## (0001)-oriented wurtzite-type Ga0.67Sc0.33N between B-terminated ZrB2(0001) electrodes at zero bias, 8 cation planes thick, ordered alloy with zigzag chains of the rarer cation, AlB2-type ZrB2 strained to fit the film, abrupt single-domain model, at the interface that the polarization points away from
r2SCAN+rVV10 results
remark: not checked against measurements
areal density of contacts from the film's Sc to the electrode's Zr: 3.5 per nm²
shortest length of contacts from the film's Sc to the electrode's Zr: 3.61 Å
mean length of contacts from the film's Sc to the electrode's Zr: 3.61 Å